According to RPBE//rev-vdW-DF2, the reaction Rh(acac)3* → Rh(CH3C(O)CC(CH3)O)(acac)2* + H* on Al/Rh-terminated RhAl(110) (acac: acetylacetonate) (remark: the barrier may be far too high, as the path may not begin at the reactant's lowest pose) has a TS energy vs. gas-phase reactant of 3.23 eV.

According to PBEsol on HSE06 geometries, a substitutional Al impurity at the In site complexed with a substitutional Ga impurity at the In site in bixbyite In<sub>2</sub>O<sub>3</sub> (S = 1/2 center of charge +1 and roughly C1 symmetry, on one In site coordinated by 6 O at 2.18 Å on average and another by 6 O at 2.19 Å on average) has a total spin-up minus spin-down population of the Al atoms of -0.01 electrons, a total spin-up minus spin-down population of the Ga atoms of 0.00 electrons, a total spin-up minus spin-down population of the In atoms of -0.01 electrons and a total spin-up minus spin-down population of the O atoms of 1.02 electrons.

According to r2SCAN on r2SCAN+rVV10 geometries, a surface Si atom (bonded to 3 Co and 2 Si, and to F of the adsorbate; 0.3 Å below the adsorbate-free surface's top heavy atom; one of 2 alike) beside intact adsorbed MoF6 on CoSi<sub>2</sub>(111) (bare, Si-Co-Si termination) (adsorption density 0.91 nm⁻²) (remark: partly dissociated, with a bond stretched by over 18%; at best metastable, as a reacted form is lower) has a ground-state q<sub>Bader</sub>(Si) of 0.97 e and a Bader charge of Si with the core hole (hole charge included) of 0.20 e.

At the r2SCAN level, a substitutional N impurity at the O site in rhombohedral LaAlO<sub>3</sub> (M<sub>tot</sub> = 0 μ_B at q = +3, M<sub>tot</sub> = 1 μ_B at q = +2, metastable state at q = +3) (remark: one charge is never the lowest (negative U); one charge would lose its carrier to a band) shows an offset ΔQ of the potential energy curve minima for charge states +3 and +2 of 7.21 amu^½ Å and a largest single-atom relaxation between charge states +3 and +2 of 1.13 Å.

According to r2SCAN, an O atom (bonded to 1 In and 3 Zn; 2.91 Å from the defect) at an O vacancy holding one H (charge +1; as H on metal; the missing O was bonded to 3 In and 1 Zn; nearest metals In at 2.0 Å, Zn at 2.3 Å, In at 2.4 Å, In at 2.5 Å and Zn at 2.8 Å) in amorphous phase of In-Ga-Zn-O with 2:1:3 cation stoichiometry (remark: such values missed their lab check; a learned potential made the glass) has a ¹⁷O quadrupolar coupling constant C_Q of 2.73 MHz and an asymmetry parameter of the nuclear quadrupole interaction of 0.81.

According to RPBE ΔSCF on r2SCAN+rVV10 geometries, a surface Co atom (bonded to 9 Co, and to F of the adsorbate; 0.1 Å above the adsorbate-free surface's top heavy atom; one of 3 alike) beside reacted CF2 (split into CF (on Co) and F (on Co)) on adsorbate-free Co (0001) facet (adsorption density 1.19 nm⁻²) (remark: its lab check passed, but had no case like this; its calibration, in a metal, may not carry over; other products may be lower; about the mean of a spin-split line) has a binding energy of the Co 2p3/2 photoemission line (zero at the Fermi level, calibrated using one measured line) of 778.12 eV.

At the PBEsol on r2SCAN geometries level, a substitutional Al impurity at the Si site in Pd<sub>2</sub>Si (P-62m, hexagonal) (most favorable crystallographically distinct site, rich conditions limited only by the pure elements or spontaneous vacancies, no other intermetallics or compounds included) (remark: not checked against measurements) shows a dissolution energy of Al from bulk Al (Pd-rich) of -2.51 eV and a dissolution energy of Al from bulk Al (Si-rich) of -0.22 eV.

At the PBEsol ΔSCF on r2SCAN+rVV10 geometries level, a C atom (bonded to 3 H and B; one of 3 alike) of intact adsorbed BMe3 on p(2×2)-O/Ir(111) (0.25 ML, fcc hollow) (adsorption density 0.98 nm⁻²) (remark: its lab check passed, but had no case like this) shows a binding energy of the C 1s photoemission line (zero at the Fermi level, calibrated using one measured line) of 281.95 eV.

According to r2SCAN, a Ga atom (bonded to 4 O; 3.19 Å from the defect) at interstitial H (charge +1; as a hydroxyl; nearest metals Zn at 2.4 Å, Zn at 2.4 Å, Zn at 2.4 Å, Ga at 2.6 Å and Zn at 2.8 Å) in Ga-Zn-O in the amorphous phase (Ga:Zn at. ratio 1:2) (remark: such values missed their lab check; a learned potential made the glass; includes a lasting rearrangement of the glass) has a ⁷¹Ga quadrupole coupling constant (C_Q) of -18.9 MHz and an asymmetry parameter of the nuclear quadrupole interaction of 0.41.

At the optB86b-vdW level, MoSSe bilayer on the AbA BcB-to-AbA CaC sliding path, upper layer S-Mo-Se and lower layer Se-Mo-S (bottom to top) (biaxial strain ε = +2%, site order: bottom to top, uppercase = anion) (remark: not checked against measurements; sensitive to the choice of valence shells) shows a formation energy of a shear domain wall within the FK model of 0.904 eV/nm, a formation energy of a tensile domain wall within the FK model of 1.457 eV/nm and a tensile soliton width (Frenkel-Kontorova model) of 5.66 nm.

At the r2SCAN ΔSCF on HSE06 geometries level, a Si atom (bonded to 1 H at 1.72 Å and 4 Si at 2.33 to 2.53 Å; bonded to the added H; 7.4 Å into the Si from the Si/SiO2 interface at the channel's upper face) at interstitial H (charge -1; 7.4 Å into the Si from the Si/SiO2 interface at the channel's lower face) in a stack of (001) silicon with ZrO<sub>2</sub> over an interlayer of SiO<sub>2</sub> (remark: atoms' shifts narrowly missed their lab check; one small model of the interface; the frozen core made Si's shifts 12% too large in test molecules) shows a Si 2p CLS vs. the same atom with the defect absent of -0.44 eV.

At the binary-encounter-Bethe (BEB) theory on Hartree-Fock orbitals with an ωB97M-V threshold level, gaseous InMe2(OtBu) (name: (tert-butoxo)dimethylindium) (remark: this method missed its lab check) shows a maximum total ionisation cross section by electron impact of 22.1 Å².

At the optB88-vdW//rev-vdW-DF2 level, the reaction Rh(EtCp)(chd)* → Rh(cyclo[CH2CHCHCHCHCH])(EtCp)* + H* on Rh(111) precovered with 5.7 NH per nm² (1.57 nm² cell, chd: 1,3-cyclohexadiene) (remark: the same calculation in rev-vdW-DF2 missed its lab check on clean surfaces' barriers) shows a reaction barrier measured from the adsorbed reactant of 1.38 eV and a TS energy vs. gas-phase reactant of 0.16 eV.

According to r2SCAN, a Ga atom (bonded to 4 O; to 5 O without the defect; 3.33 Å from the defect) at interstitial H (charge +1; as a hydroxyl; nearest metals Ga at 2.5 Å, In at 2.6 Å, Ga at 2.6 Å, Ga at 2.7 Å and In at 2.8 Å) in In-Ga-O in the amorphous phase (In:Ga at. ratio 1:5) (remark: not checked against measurements; a learned potential made the glass; without the cell's charged background, about 0.2 eV higher per unit of positive charge; with the core hole its sign may differ) has a ΔE<sub>B</sub>(Ga 1s, initial state) with respect to the pristine-film Ga average of 0.74 eV and an initial-state Ga 1s core-level binding energy shift relative to the same atom in the defect-free structure of 0.19 eV.

According to HSE06 on r2SCAN geometries, an O atom (bonded to 4 In; 3.68 Å from the defect) at an O vacancy holding two H (charge +2; as one H on metal and a hydroxyl; the missing O was bonded to 3 In; nearest metals In at 1.9 Å, In at 2.3 Å, In at 2.7 Å, Zn at 3.3 Å and Zn at 3.4 Å) in amorphous In-Zn oxide (In:Zn = 1:1) (remark: such values missed their lab check; a learned potential made the glass; includes a lasting rearrangement of the glass; the sign means little, as η is near 1) has a ¹⁷O quadrupolar coupling constant C_Q of -1.00 MHz.

According to r2SCAN+rVV10, monoclinic (P21/c) Hf0.25Zr0.75O2 with Ba on 3.12% of the cation sites and compensating vacancies on 1.56% of the O sites (stress-free, one quasi-random Zr24Hf7BaO63 cell) (remark: not checked against measurements) has a min(a<sub>pc</sub>, b<sub>pc</sub>, c<sub>pc</sub>) of 5.116 Å, a length of the middle pseudocubic axis of 5.249 Å and a long-axis lattice parameter of the pseudocubic cell of 5.286 Å.

At the HSE06 level, a substitutional Be impurity at the Si site complexed with a substitutional Ga impurity at the Si site in 4H-SiC (lowest-energy configuration for each charge state) (remark: the spin is unsure; not checked against measurements) shows a ΔE<sub>f</sub> (q = 0) at a hydrostatic volume change ΔV/V<sub>0</sub> = -1.5% of 73 meV, a ΔE<sub>f</sub> (q = 0) at a hydrostatic volume change ΔV/V<sub>0</sub> = +1.5% of -80 meV, a formation energy at -2% (001) biaxial strain relative to the unstrained crystal, q = 0 of -97 meV, a formation energy at +2% (001) biaxial strain relative to the unstrained crystal, q = 0 of -110 meV, a formation enthalpy change of the defect in charge state 0 with uniaxial loading along [100] to -1% strain, preferred orientation of -92 meV and a formation enthalpy change of the defect in charge state 0 with uniaxial loading along [100] to +1% strain, preferred orientation of -57 meV.

At the HSE06 level, a substitutional Pt impurity at the In site in zinc-blende InP (F-43m, cubic) (charge q = +1, electron spin 1, symmetry ≈ Cs) (remark: the ground state is unsure) shows a total spin-up minus spin-down population of the In atoms of 0.26 electrons, a total spin-up minus spin-down population of the P atoms of 1.15 electrons and a total spin-up minus spin-down population of the Pt atoms of 0.60 electrons.

According to HSE06-D3(BJ)//r2SCAN+rVV10, the reaction GaCH3* → Ga* + CH3* (decomposition of an adsorbed fragment; the group's CH3 moves to a surface Ge atom that is three or more bonds from its site) bridging neighbouring atoms of two dimers in one row (Ge and Ge) on otherwise unpassivated Ge(001)-(2×1) (2.56 nm² supercell) (remark: not checked against measurements) has a reaction energy ΔE of -0.28 eV and a reaction energy to the product, at the best site found of -0.80 eV.

According to r2SCAN + one-dimensional multiphonon theory with HSE06 coupling, a substitutional N impurity at the O site in argutite (GeO<sub>2</sub>) (μ<sub>tot</sub>(q = 0) = 1 μB, μ<sub>tot</sub>(q = -1) = 0 μB) (remark: from an extrapolated curve; other routes probably dominate; near or past the s-wave limit, so it only shows fast capture; such values missed their lab check badly, and real capture can be far faster) has a direct multiphonon-emission cross section for valence-band hole capture at 300 K, q = -1 of 1e-13 cm².

At the r2SCAN molecular dynamics level, one impact of a neutral 50 eV Ar atom on pristine (-111) facet of m-HfO<sub>2</sub> (incident at 75° from the normal, on a line that passes 0.52 Å from O at the top and 1.84 Å from Hf 0.9 Å below the top, slab at 0 K, depths below the host's highest atom, negative above it) (remark: one trajectory, not a mean) shows a lattice kinetic energy of the slab at time 112.5 fs of 11.23 eV, a lattice kinetic energy of the slab at time 152.7 fs of 12.20 eV and a lattice kinetic energy of the slab at time 276.3 fs of 11.51 eV.

According to rev-vdW-DF2 on r2SCAN+rVV10 geometries, one N2 molecule in Ga<sub>2</sub>O<sub>3</sub> with an amorphous structure (at the bottleneck of one simulation cell, centered 1.81 Å from the nearest atom of the unperturbed glass, shortest guest–host contact N···O 2.26 Å) (remark: not checked against measurements; a learned potential made the glass; bonds of the glass change; for the intact gas, which may also react with the glass; the barrier is only a lower bound for its path) has a gas permeation barrier, taken as the maximum insertion energy along the easiest path through the glass with respect to the free gas of 3.61 eV and a diffusion barrier (highest point on the lowest-barrier path through the glass, relative to the lowest-energy site) of 2.39 eV.

At the RPBE on r2SCAN+rVV10 geometries level, a ferroelectric Pca2_1 ZrO<sub>2</sub>(001) film sandwiched between Ti-terminated TiN(111) electrodes under short-circuit conditions (8 cation planes thick, rock-salt TiN strained to fit the film, abrupt single-domain model, polarization counted from cubic fluorite, with 1/2 O removed and 1/2 N added for each outermost cation at its top interface) (remark: not checked against measurements; a band edge is near the Fermi level in r2SCAN+rVV10, so carriers may spill into the film; electrons in the film probably pin an interface's barrier) shows a difference in electron barrier height averaged over both contacts (upward minus downward polarisation) of -0.08 eV.

At the PBEsol at r2SCAN's lattice level, a substitutional F impurity at the O site complexed with the Hf vacancy in HfSiO<sub>4</sub> (I4<sub>1</sub>/amd, tetragonal) (charge state -1, C1 symmetry) shows a F–Si bond length at the defect of 1.625 Å and an oxygen–oxygen bond distance in the defect centre of 1.475 Å.

At the HSE06-D3(BJ)//r2SCAN+rVV10 level, the reaction TiCl4 → TiCl3* + Cl* (dissociative adsorption) on bare Cu2O(111) (cell area 1.24 nm²) (remark: r2SCAN+rVV10 missed its lab check on barriers; its electronic state is in doubt; other bonds change too) shows an activation energy from the adsorbed state of 0.48 eV, an E<sub>TS</sub> relative to the separated reactants of -3.01 eV and an activation energy of the backward reaction of 0.04 eV.

According to HSE06, a substitutional Al impurity at the Hf site complexed with a substitutional Y impurity at the Hf site in ordered Hf<sub>0.5</sub>Zr<sub>0.5</sub>O<sub>2</sub> (Pc, monoclinic) (polar orthorhombic phase, Hf and Zr in alternate (001) planes, charge -1, spin 1/2, about C1 symmetry, nucleus: Hf with 7 O at 2.06 to 2.22 Å, 3.63 Å from the atom with the most spin) (remark: this charge is never the stable one; the isotropic part lacks core polarization) has a smallest-magnitude principal value of the ¹⁷⁷Hf hyperfine tensor of -7.52 MHz, an intermediate-magnitude principal value of the ¹⁷⁷Hf hyperfine tensor of -8.26 MHz and a ¹⁷⁷Hf HFC principal value A<sub>ii</sub> (greatest in magnitude) of -8.46 MHz.

At the ωB97M-V/SMD//B3LYP-D4 level, the aqueous cleavage of the Si-N bond of SiF3-N(SiH3)2 (a cluster model of silicon nitride) by water (helped by F⁻) (3 further explicit waters, etchant at 1 mol/L, associative path) (remark: this method missed its lab check; another of the molecules may react from a side branch more easily; ωB97M-V's Si-N barriers are far below those from measured etch rates) shows a contribution of the gas-phase electronic energy to Δ‡G at T = 25 °C of 98.1 kJ mol⁻¹, a continuum solvation term of the activation Gibbs energy ΔG‡ at 25 °C of -33.8 kJ mol⁻¹, a zero-point vibrational energy (ZPVE) contribution to the Gibbs energy of activation at 25 °C of -6.4 kJ mol⁻¹, a thermal enthalpy contribution to the Gibbs free energy of activation at 25 °C of -5.9 kJ mol⁻¹ and a −TΔS contribution to ΔG‡ at 25 °C of 11.9 kJ mol⁻¹.

At the r2SCAN level, Zr at the (20-21)[1-210] symmetric tilt grain boundary in hcp Ru (substituting for Ru 2.4 Å from the boundary plane, one solute atom per 0.72 nm²) (remark: this method missed its lab check) shows an energy of the segregated solute minus that of the solute on a substitutional site in bulk Ru of -0.13 eV.

At the r2SCAN with semicore states level, a Ga atom (bonded to 4 O at 1.77 to 1.97 Å) in In-Ga-O in the amorphous phase (In:Ga at. ratio 1:2) (defect-free, melt-quenched sample 6) (remark: such values missed their lab check; a learned potential made the glass) shows a ⁷¹Ga quadrupole coupling constant (C_Q) of -30.5 MHz.

According to HSE06 on r2SCAN+rVV10 geometries, single-layer SnS-type SnSiS<sub>2</sub> with upper Si/S and lower Sn/S atoms (structural relaxation initialized in a polar state) (remark: not checked against measurements; another form is lower than the polar one) has an in-plane electric polarisation (P_2D) of 535 pC/m, a V(top vacuum) − V(bottom vacuum) of -1.165 V and an effective charge per metal atom averaged over the polar displacement of 3.9 e.

According to r2SCAN molecular dynamics, one impact of a neutral 25 eV Ar atom on β-Si3N4(0001) with 6.0 NH2 and 6.0 NH per nm², after adding 2.7 HCl per nm² (incident along the normal, on a line that passes 1.67 Å from Cl 1.9 Å above the top and 1.51 Å from H 0.5 Å above the top, slab at 0 K, depths below the host's highest atom, negative above it) (remark: one trajectory, not a mean) has a depth of the incident particle at 1.2 fs of -5.16 Å, a depth of the incident particle at 7.1 fs of -4.51 Å, a depth of the incident particle at 13 fs of -3.86 Å, a depth of the incident particle at 19 fs of -3.22 Å, a depth of the incident particle at 25.2 fs of -2.61 Å and a depth of the incident particle at 31.8 fs of -2.00 Å.

According to r2SCAN, a near-interfacial O_i defect in a heterostructure of a-Al<sub>2</sub>O<sub>3</sub> on bixbyite In<sub>2</sub>O<sub>3</sub>(001) (0.0 Å into the amorphous Al2O3 from interface 2, bonded to 2 Al + 1 O at charge +2, bonded to 4 In at charge -2) (remark: one site in one model; one charge is only metastable; its depth differs with its charge; the same calculation in HSE06 missed its lab check) has an ε(0/-1) above E<sub>V</sub> of bixbyite In<sub>2</sub>O<sub>3</sub> of 2.13 eV.